Calculated properties

Rb2HfSe3 (space group C2/c) by r²SCAN+rVV10 -> static relative permittivity ε$_r$ screening a point charge 8.9
wolframite-type ScTaO4 (space group P2/c) by r2SCAN -> static relative permittivity ε$_r$ screening a point charge 22.0
Y6WO12 (space group R-3) by r2SCAN -> static relative permittivity ε$_r$ screening a point charge 22.1
sulvanite-type copper vanadium telluride by r²SCAN+rVV10 -> static relative permittivity ε$_r$ screening a point charge 11.4
tetragonal Ga$_2$SeS$_2$ (space group I4$_1$md) by r²SCAN+rVV10 -> static relative permittivity ε$_r$ screening a point charge 7.6
Mg3Sb2 (space group P-3m1) by r²SCAN+rVV10 -> static relative permittivity ε$_r$ screening a point charge 25.2
CaAl2O4 (space group P21/m) by r2SCAN -> static relative permittivity ε$_r$ screening a point charge 9.8
rhombohedral LiBiS$_2$ (space group R-3m) by r²SCAN+rVV10 -> static relative permittivity ε$_r$ screening a point charge 91.5
monoclinic SrCa$_5$O$_6$ (space group C2/m) by r2SCAN -> static relative permittivity ε$_r$ screening a point charge 15.3
monoclinic CuAlTeS (space group Cc) by r²SCAN+rVV10 -> static relative permittivity ε$_r$ screening a point charge 9.5
triclinic AsTeS$_2$ (space group P1) by r2SCAN -> static relative permittivity ε$_r$ screening a point charge 7.2
tetragonal LiMg$_2$GaTe$_4$ (space group I-42m) by r²SCAN+rVV10 -> static relative permittivity ε$_r$ screening a point charge 8.0
monoclinic MgGa$_2$Te$_2$Se$_2$ (space group C2) by r²SCAN+rVV10 -> static relative permittivity ε$_r$ screening a point charge 9.6
Cu3PS4 (space group Pmn21) by r2SCAN -> static relative permittivity ε$_r$ screening a point charge 9.9
Be2TeSe (space group I-42d) by r²SCAN+rVV10 -> static relative permittivity ε$_r$ screening a point charge 7.9
alumotantite (aluminum tantalate) by r2SCAN -> static relative permittivity ε$_r$ screening a point charge 30.9
orthorhombic CsCuHfSe$_3$ (space group Cmcm) by r²SCAN+rVV10 -> static relative permittivity ε$_r$ screening a point charge 31.8
tetragonal Ga$_2$SiS (space group I-42d) by r²SCAN+rVV10 -> static relative permittivity ε$_r$ screening a point charge 13.7
gamma-lead tetragermanate by r2SCAN -> static relative permittivity ε$_r$ screening a point charge 14.1
monoclinic lanthanum magnesium titanate (space group P2$_1$/c) by r2SCAN -> static relative permittivity ε$_r$ screening a point charge 31.8
trigonal YSc$_2$N$_3$ (space group P-3m1) by r2SCAN -> static relative permittivity ε$_r$ screening a point charge 59.2
HoNbO4 (space group C2/c) by r2SCAN -> static relative permittivity ε$_r$ screening a point charge 18.5
SrIn2Te2Se2 (space group F222) by r²SCAN+rVV10 -> static relative permittivity ε$_r$ screening a point charge 14.5
Cs5Ga3Se7 (space group C2/m) by r²SCAN+rVV10 -> static relative permittivity ε$_r$ screening a point charge 8.1